DFT results

We ran rev-vdW-DF2 on BBB on Ru(0001) and found that its minimum adsorbate–surface B–Ru distance is 2.01 Å and its adsorbate B–B bond length is 1.68 Å.